First-principles data

Compound  Space group  Theory  Shear elastic modulus [GPa]  Elastic modulus [GPa]
monoclinic NaAg2Fe5S9  P2_1  DFT (r2SCAN)  14  36